{"formula": "SbB2N3", "sg": "Cmc21", "xc": "DFT (PBEsol)", "remark": "without LO-TO splitting", "top optical phonon [cm⁻¹]": 1074}